Computed values

We ran DFT-PBEsol on orthorhombic In2BiBr (No. 44) (+2.25% biaxial strain in the (001) plane, other dimensions held) and found that its density of states within about 0.2 eV of the Fermi level is 0.340 states/eV per atom, its mean Fermi velocity is 6.331 10⁵ m/s, its energy relative to the unstrained cell is 8.947 meV/atom and its mean in-plane stress, positive in tension is 1.918 GPa.
We ran DFT-PBE on monoclinic ordered Ga0.25Al0.75 (No. 12) (-3% biaxial strain in the (001) plane) and found that its density of states within about 0.2 eV of the Fermi level is 0.397 states/eV per atom, its energy relative to the unstrained cell is 4.678 meV/atom and its mean in-plane stress, positive in tension is -0.908 GPa.
We ran DFT-PBE on δ2-MoN (+1.2% uniaxial strain along [0001]) and found that its density of states within about 0.2 eV of the Fermi level is 0.493 states/eV per atom, its mean Fermi velocity is 6.686 10⁵ m/s, its energy relative to the unstrained cell is 2.623 meV/atom and its uniaxial stress, positive in tension is 7.247 GPa.
When a nanosheet of HfSnTe4 is calculated with DFT-r2SCAN (remark: doubtful), the density of states within about 0.2 eV of the Fermi level is 0.252 states/eV per atom.
When tetragonal ordered Si2.5Ge1.5C (No. 119) is calculated with GFN1-xTB (tight binding), the density of states within about 0.2 eV of the Fermi level is 0.079 states/eV per atom.
We ran r2SCAN+rVV10 on monoclinic SbTaS4 (No. 8) and found that its density of states within about 0.2 eV of the Fermi level is 0.180 states/eV per atom.
We ran LAK on orthorhombic FeRhPtAl (No. 47) (+3% uniaxial strain along [010]) and found that its density of states within about 0.2 eV of the Fermi level is 0.568 states/eV per atom, its mean Fermi velocity is 3.445 10⁵ m/s, its spin polarisation near the Fermi level is -68.72 % and its largest spin moment on one atom is 3.386 μB.
We ran DFT-PBEsol on hexagonal Ir2Si (No. 194) (at 5 GPa) and found that its density of states within about 0.2 eV of the Fermi level is 0.468 states/eV per atom.
We ran WC on hexagonal ordered W0.5Mo0.5Ru3 (No. 187) (on the lattice of WMoCo6) and found that its density of states within about 0.2 eV of the Fermi level is 0.773 states/eV per atom.
When cubic Si7C (No. 215) (-4.5% biaxial strain in the (001) plane) is calculated with DFT-PBEsol, the density of states within about 0.2 eV of the Fermi level is 0.173 states/eV per atom, the energy relative to the unstrained cell is 45.56 meV/atom and the mean in-plane stress, positive in tension is -9.451 GPa.
When tetragonal Ga4Sn3Pb (No. 121) (at 0.5 GPa) is calculated with DFT-PBEsol (remark: doubtful), the density of states within about 0.2 eV of the Fermi level is 0.488 states/eV per atom.
We ran DFT (LDA) on orthorhombic CuIrAl (No. 47) and found that its density of states within about 0.2 eV of the Fermi level is 0.360 states/eV per atom and its mean Fermi velocity is 7.962 10⁵ m/s.